{"formula": "V-doped β-Ga2O3 (C2/m, 1.67% of Ga sites substituted, 6.3×10²⁰ cm⁻³)", "case": "charge-neutral periodic doping, site bonded to 6 oxygen atoms, cell fixed to the undoped r2SCAN lattice, no spin-orbit interaction", "xc": "LAK on r²SCAN geometries", "remark": "not checked against measurements", "shift of the valence band edge on doping (aligned at the host's cores) [eV]": -0.006, "spectral weight kept by the valence band edge [%]": 100, "share of the valence band edge on V [%]": 0.0, "spin splitting of the valence band edge (minority minus majority) [eV]": 0.001, "shift of the conduction band edge on doping (aligned at the host's cores) [eV]": 0.045, "spectral weight kept by the conduction band edge [%]": 98}
{"formula": "heavily doped InGaZnO4 (R3m) in which 1.4×10²¹ tantalum atoms per cm³ replace 11.1% of the gallium atoms", "case": "Ga and Zn ordered into separate layers, periodic C1h impurity centers in the neutral charge state, lattice vectors from r2SCAN before doping, SOC off", "xc": "r2SCAN", "remark": "not checked against measurements; another form is close in energy, and other methods may prefer it", "shift of the valence band edge on doping (aligned at the host's cores) [eV]": -0.107, "spectral weight kept by the valence band edge [%]": 91, "share of the valence band edge on Ta [%]": 0.2, "shift of the conduction band edge on doping (aligned at the host's cores) [eV]": -0.032, "spectral weight kept by the conduction band edge [%]": 98, "share of the conduction band edge on Ta [%]": 1.1}
{"formula": "CdTe:Na (F-43m, N_Na = 4.5×10²⁰ cm⁻³, 3.12% of Cd sites)", "case": "neutral dopants in a periodic supercell, lattice constants fixed at the undoped r2SCAN+rVV10 values, without SOC", "xc": "r2SCAN", "remark": "not checked against measurements", "shift of the valence band edge on doping (aligned at the host's cores) [eV]": 0.042, "spectral weight kept by the valence band edge [%]": 97, "share of the valence band edge on Na [%]": 0.1, "shift of the conduction band edge on doping (aligned at the host's cores) [eV]": 0.094, "spectral weight kept by the conduction band edge [%]": 96, "share of the conduction band edge on Na [%]": 0.1}
{"formula": "2H-MoS2 (P63/mmc) with Se on 2.08% of the S sites (7.7×10²⁰ cm⁻³)", "case": "bulk layered crystal, periodic array of neutral dopants, at the undoped r2SCAN+rVV10 lattice, no spin-orbit coupling", "xc": "r²SCAN on r²SCAN+rVV10 geometries", "remark": "not checked against measurements", "shift of the valence band edge on doping (aligned at the host's cores) [eV]": -0.001, "spectral weight kept by the valence band edge [%]": 100, "share of the valence band edge on Se [%]": 0.5, "shift of the conduction band edge on doping (aligned at the host's cores) [eV]": -0.010, "spectral weight kept by the conduction band edge [%]": 99, "share of the conduction band edge on Se [%]": 1.1}
{"formula": "O-substituted 4H-SiC (P63mc, dopant concentration 7.6×10²⁰ cm⁻³, 1.56% of C positions)", "case": "periodically repeated neutral dopants, k site coordinated by 4 Si, r2SCAN lattice constants of the pristine host, site symmetry m, no SOC", "xc": "r2SCAN", "remark": "not checked against measurements; another form is close in energy, and other methods may prefer it", "shift of the valence band edge on doping (aligned at the host's cores) [eV]": -0.042, "spectral weight kept by the valence band edge [%]": 94, "share of the valence band edge on O [%]": 0.7, "shift of the conduction band edge on doping (aligned at the host's cores) [eV]": 0.020, "spectral weight kept by the conduction band edge [%]": 76, "share of the conduction band edge on O [%]": 0.2}
{"formula": "Tl-doped GaP (F-43m, 7.7×10²⁰ cm⁻³, 3.12% of Ga sites substituted)", "case": "periodically repeated neutral dopants, lattice constants fixed at the undoped r2SCAN values, no SOC", "xc": "r2SCAN", "remark": "not checked against measurements", "shift of the valence band edge on doping (aligned at the host's cores) [eV]": 0.036, "spectral weight kept by the valence band edge [%]": 97, "share of the valence band edge on Tl [%]": 1.7, "shift of the conduction band edge on doping (aligned at the host's cores) [eV]": 0.001, "spectral weight kept by the conduction band edge [%]": 97, "share of the conduction band edge on Tl [%]": 3.2}
{"formula": "C-doped cubic BN (F-43m) with 1.56% of the N sites substituted (1.3×10²¹ cm⁻³)", "case": "neutral dopant in a 3m configuration, repeated periodically, cell clamped at the dopant-free r2SCAN lattice, SO coupling ignored", "xc": "HSE06 on r²SCAN geometries", "remark": "not checked against measurements; another form is close in energy, and other methods may prefer it", "shift of the valence band edge on doping (aligned at the host's cores) [eV]": 0.078, "spectral weight kept by the valence band edge [%]": 85, "share of the valence band edge on C [%]": 5.2, "spin splitting of the valence band edge (minority minus majority) [eV]": -0.096, "shift of the conduction band edge on doping (aligned at the host's cores) [eV]": 0.036, "spectral weight kept by the conduction band edge [%]": 100}
{"formula": "Sb_Ge-doped rutile-type GeO2 (P42/mnm) at 6.25% Ge-site occupancy (2.2×10^21 cm^-3)", "case": "periodically doped with neutral impurities, r2SCAN cell parameters from before doping, excluding SOC", "xc": "LAK on r²SCAN geometries", "remark": "not checked against measurements", "shift of the valence band edge on doping (aligned at the host's cores) [eV]": -0.107, "spectral weight kept by the valence band edge [%]": 98, "share of the valence band edge on Sb [%]": 0.0, "shift of the conduction band edge on doping (aligned at the host's cores) [eV]": -0.164, "spectral weight kept by the conduction band edge [%]": 98, "share of the conduction band edge on Sb [%]": 8.2}
{"formula": "heavily molybdenum-doped ZnO (P63mc, 6.25% of the zinc replaced, 2.6×10²¹ dopant atoms/cm³)", "case": "neutral dopants repeated periodically, r2SCAN lattice constants of the undoped host, site symmetry m (Cs), SOC neglected", "xc": "r2SCAN", "remark": "not checked against measurements; another form is close in energy, and other methods may prefer it", "shift of the valence band edge on doping (aligned at the host's cores) [eV]": -0.038, "spectral weight kept by the valence band edge [%]": 67, "share of the valence band edge on Mo [%]": 0.3, "spin splitting of the valence band edge (minority minus majority) [eV]": 0.014, "shift of the conduction band edge on doping (aligned at the host's cores) [eV]": -0.104, "spectral weight kept by the conduction band edge [%]": 76}
{"formula": "Zn2SnO4 (P4122) with Ce at 1.5×10²¹ cm⁻³ on 12.5% of Sn sites", "case": "periodically doped with neutral impurities, r2SCAN cell parameters from before doping, excluding SOC", "xc": "TASK on r²SCAN geometries", "remark": "not checked against measurements", "shift of the valence band edge on doping (aligned at the host's cores) [eV]": 0.001, "spectral weight kept by the valence band edge [%]": 97, "share of the valence band edge on Ce [%]": 0.6, "shift of the conduction band edge on doping (aligned at the host's cores) [eV]": 0.191, "spectral weight kept by the conduction band edge [%]": 74, "share of the conduction band edge on Ce [%]": 15}
{"formula": "Tl-doped InSb (F-43m, 4.5×10²⁰ cm⁻³, 3.12% of In sites substituted)", "case": "ordered neutral dopants, r2SCAN+rVV10 lattice parameters of the pristine host, spin-orbit coupling neglected", "xc": "r2SCAN", "remark": "not checked against measurements", "shift of the valence band edge on doping (aligned at the host's cores) [eV]": 0.012, "spectral weight kept by the valence band edge [%]": 100, "share of the valence band edge on Tl [%]": 0.7, "shift of the conduction band edge on doping (aligned at the host's cores) [eV]": -0.045, "spectral weight kept by the conduction band edge [%]": 98, "share of the conduction band edge on Tl [%]": 2.5}
{"formula": "cubic BN (F-43m) with Ge on 1.56% of the N sites (1.3×10²¹ cm⁻³)", "case": "periodic array of neutral dopants, at the undoped r2SCAN lattice, site symmetry 3m, no spin-orbit coupling", "xc": "LAK on r²SCAN geometries", "remark": "not checked against measurements; another form is close in energy, and other methods may prefer it", "shift of the valence band edge on doping (aligned at the host's cores) [eV]": -0.175, "spectral weight kept by the valence band edge [%]": 84, "share of the valence band edge on Ge [%]": 1.4, "spin splitting of the valence band edge (minority minus majority) [eV]": 0.026, "shift of the conduction band edge on doping (aligned at the host's cores) [eV]": 0.000, "spectral weight kept by the conduction band edge [%]": 98}